Calculated properties

HSE06 predicts that interstitial H in non-crystalline In-W oxide of metal ratio In:W = 14:1 (number of atoms: 156, sample index: 1) (remark: a learned potential made the glass; the activation energy is too high, to judge by measurements) has an E$_{m}$ (long-range, from the deepest site), q = +1 of 1.51 eV. HISS gives vacant O site in amorphous In–Ga–Zn oxide (In:Ga:Zn = 1:3:6) (number of atoms: 154, sample index: 8) (remark: a learned potential made the glass; not checked against measurements) an E$_{m}$ (long-range, from the deepest site), q = +2 of 1.06 eV. r2SCAN predicts that H_i defect in amorphous In-Ga-Zn oxide, cation ratio In:Ga:Zn = 2:2:1 (number of atoms: 168, sample index: 3) (remark: a learned potential made the glass; the activation energy is too high, to judge by measurements) has an E$_{m}$ (long-range, from the deepest site), q = +1 of 1.35 eV. HISS gives vacant O site in amorphous In–Ga–Zn oxide (In:Ga:Zn = 3:2:1) (number of atoms: 174, sample index: 3) (remark: a learned potential made the glass; not checked against measurements; corrected for the glass's own relaxation) an E$_{m}$ (long-range, from the deepest site), q = +2 of 1.42 eV. DD-PBE0 predicts that interstitial H in non-crystalline In-Ga oxide of metal ratio In:Ga = 1:1 (number of atoms: 180, sample index: 6) (remark: a learned potential made the glass; the activation energy is too high, to judge by measurements) has an E$_{m}$ (long-range, from the deepest site), q = +1 of 1.51 eV. r2SCAN gives H_i defect in amorphous In-Ga-Zn oxide, cation ratio In:Ga:Zn = 1:3:2 (sample average) (remark: a learned potential made the glass; the activation energy is too high, to judge by measurements) an E$_{m}$ (long-range, from the deepest site), q = +1 of 1.36 eV. HISS gives oxygen vacancy (V_O) in amorphous gallium zinc oxide with Ga:Zn = 1:1 (number of atoms: 162, sample index: 3) (remark: a learned potential made the glass; not checked against measurements) an E$_{m}$ (long-range, from the deepest site), q = +2 of 1.76 eV. HSE06 (relaxed in HSE06) predicts that interstitial H in non-crystalline In-Zn oxide of metal ratio In:Zn = 5:1 (number of atoms: 174, sample index: 6) (remark: a learned potential made the glass; the activation energy is too high, to judge by measurements) has an E$_{m}$ (long-range, from the deepest site), q = +1 of 1.31 eV. r2SCAN predicts that vacant O site in amorphous In–Ga–Zn oxide (In:Ga:Zn = 3:1:1) (number of atoms: 168, sample index: 2) (remark: a learned potential made the glass; not checked against measurements) has an E$_{m}$ (long-range, from the deepest site), q = +2 of 1.69 eV. r2SCAN predicts that H_i defect in amorphous In-Ga-Zn oxide, cation ratio In:Ga:Zn = 2:3:1 (number of atoms: 174, sample index: 8) (remark: a learned potential made the glass; the activation energy is too high, to judge by measurements) has an E$_{m}$ (long-range, from the deepest site), q = +1 of 1.29 eV. r2SCAN predicts that oxygen vacancy (V_O) in amorphous gallium zinc oxide with Ga:Zn = 1:2 (number of atoms: 156, sample index: 1) (remark: a learned potential made the glass; not checked against measurements) has an E$_{m}$ (long-range, from the deepest site), q = +2 of 1.42 eV. r2SCAN predicts that an O vacancy in amorphous In-Ga-Zn oxide (In:Ga:Zn = 3:1:2) (168-atom sample no. 7) (remark: a learned potential made the glass; not checked against measurements) has an E$_{m}$ (long-range, from the deepest site), q = +2 of 1.52 eV. HSE06 (relaxed in HSE06) gives vacant O site in amorphous In–Ga–Zn oxide (In:Ga:Zn = 1:4:1) (number of atoms: 174, sample index: 8) (remark: a learned potential made the glass; not checked against measurements) an E$_{m}$ (long-range, from the deepest site), q = +2 of 1.32 eV. HSE06 predicts that oxygen vacancy (V_O) in amorphous indium zinc oxide with In:Zn = 1:2 (number of atoms: 156, sample index: 5) (remark: a learned potential made the glass; not checked against measurements; the highest saddle's energy is only estimated) has an E$_{m}$ (long-range, from the deepest site), q = +2 of 1.11 eV. r2SCAN gives H_i defect in amorphous In-Ga-Zn oxide, cation ratio In:Ga:Zn = 5:1:3 (number of atoms: 168, sample index: 6) (remark: a learned potential made the glass; the activation energy is too high, to judge by measurements) an E$_{m}$ (long-range, from the deepest site), q = +1 of 1.36 eV. HSE06 gives vacant O site in amorphous In–Ga–Zn oxide (In:Ga:Zn = 4:2:3) (number of atoms: 168, sample index: 5) (remark: a learned potential made the glass; not checked against measurements) an E$_{m}$ (long-range, from the deepest site), q = +2 of 1.58 eV.